First-principles data

We ran PET-OMAD-S (machine-learned potential) on Hf3ZrN4 (space group P2/m, monoclinic) and found that its energy relative to the C2/m order with 42% unlike pairs is 1.558 meV/atom.